Computed values

crystal, case, functional, remark, "ICOHP_avg,before of retained Ir–Ir back bonds for surface Ir that ends up bonded to 1 added I [eV]", "mean ICOHP per intact Ir–Ir back bond in the modified surface, surface Ir carrying 1 added I [eV]"
"Ir(111) slab, initially bare, with I surface coverage of 11.8 atoms per square nanometre", in-plane supercell area: 0.76 nm2, r2SCAN+rVV10, "a rebuilt layer, which a real surface needn't reach; from a provisional projection", -1.53, -1.52